According to HSE, the (110) Co4NiPt surface in #25 (8.2 Å thick film) has an E_vac − EF of 4.62 eV. At the optPBE-vdW level, the (101) surface of Ag3Cu7 in P4/mmm (11.2 Å film) (remark: doubtful: it includes the strain energy of another functional's geometry) shows an E_surf of 1.28 J m-2. According to r2SCAN+SOC, Ge7Sn5 in #143 has a density of states within about 0.4 eV of the Fermi energy of 0.081 states/eV per atom. According to GGA-PBEsol, Mo_Mg in MgO3V in #63 (16.7% Mo substitution) has a total spin moment ms of the cell of 8.001 μB and a highest spin moment of any atom of 1.576 μB. According to HSE, K on the Rb site in Cr2GaO8Rb in No. 12 (1 in every 4 substituted) has a calculated largest Eg near the Fermi energy of 3.759 eV and a calculated occupied-unoccupied gap of 3.759 eV. According to r²SCAN, Co7Ga3 in #12 has an atomic volume of 11.6 Å^3/atom. According to GGA-PBEsol, the (100) CoCsCuS2 surface in #119 (7.7 Å thick film) (remark: doubtful) has a magnetic moment of 0.37 μB/atom. According to HSE12s+SOC, a (11-20) thin film of CaLa2P (thickness: approx. 8 Å, indexing: ordered cell) (remark: doubtful: this k-mesh is coarse for a metal) has an E_vac − EF of 2.79 eV. According to GGA-PBEsol, the (100) BaBiFS2 surface in #129 (4.2 Å thick film) has a VBM depth below vacuum of 5.70 eV. At the HLE16 level, Br4Cl4LiMn2Na3 in #6 (remark: doubtful) shows a directional harmonic mean hole mass ⟨1/mh*⟩⁻¹ of 3.981 m_e. At the r²SCAN level, the (11-20) IrLaNi2 surface in #160 (6.3 Å thick film) shows a calculated energy band gap of 0.00 eV. According to r²SCAN, Sr_Bi^0 in Bi2SSc2Sr2 in #139 (35-atom cell, chemical potentials of the pure elements) has a defect formation enthalpy ΔHf of 4.75 eV. According to BEEF-vdW, Ca2ScPd3 in P4/mmm has a density of states within about 0.2 eV of the Fermi energy of 0.587 states/eV per atom. According to HSEsol, Al2GaNi4Y in #166 has a calculated energy band gap of 0.00 eV. According to r²SCAN, Al3Ir in #136 has a density of states within about 0.4 eV of the Fermi energy of 0.130 states/eV per atom. According to PBEsol+DMFT, Pd_B in BMg3N3 in #194 (1/8 substitution) has a highest long-lived on-site d-electron moment in the paramagnetic (PM) phase of 0.127 μB and a largest instantaneous d-shell magnetic moment of 0.779 μB. According to HSE, the (101) Hf2Ir3Mg surface in #123 (9.0 Å thick film) has an E_vac − EF of 3.57 eV. At the r2SCAN+SOC level, Zr_S^0 (5-fold site) in S8Sc6Zr in #225 (30-atom cell, chemical potentials of the pure elements) (remark: doubtful: it includes the strain energy of another functional's geometry) shows a defect formation enthalpy ΔHf of 4.01 eV. According to rVV10, a nanosheet of O6Sb2U in #12 (1-layer slab) has an electron affinity of 4.34 eV. At the HSE level, the (100) Ag2BGaO4 surface in #82 (12.1 Å thick film) shows a VBM depth below vacuum of 6.06 eV. According to MS-PBEl, P_S in Li4SSe in #123 (1/4 substitution) has a ΔE_sub of 3.17 eV. At the HSE level, Ag2BeI4 in #121 shows an a of 6.602 angstrom, a unit-cell parameter c of 11.67 angstrom, a crystal density of 4.782 g cm⁻³, a nearest-neighbor distance averaged over all atoms of 2.544 angstrom and a shortest interatomic distance d_min of 2.417 angstrom. At the PET-OMat-S (machine-learned potential) level, Hf_Y in Mg3Rh2Y3Zn in #157 (1/9 substitution) shows a ΔE_sub of 0.52 eV. According to HSEsol, the (010) surface of Ba2CN2Br2 in C2/m (11.5 Å film) (remark: doubtful: it includes the strain energy of another functional's geometry) has an E_surf of 0.34 J m-2.